DFT results

Calculations on the gas-phase dissociative ionization e⁻ + SOF → SF⁺ + O + 2 e⁻ with PBE0-D3(BJ)//ωB97X-D3(BJ) (remark: not checked against measurements) yield a minimum energy thermochemically required for the reaction at 0 K of 15.48 eV.